{"compound": "a single Si adatom on monolayer 1T-SnS2", "method": "transition-state theory on PBEsol with r2SCAN+rVV10's prefactor", "remark": "the same calculation in r2SCAN+rVV10 missed its lab check on barriers", "rate per path of hopping in the easiest direction (25 °C) [s⁻¹]": 420000, "rate per path of hopping in the easiest direction (100 °C) [s⁻¹]": 1.1e+07, "rate per path of hopping in the easiest direction (250 °C) [s⁻¹]": 4.9e+08, "rate per path of hopping in the easiest direction (400 °C) [s⁻¹]": 4e+09}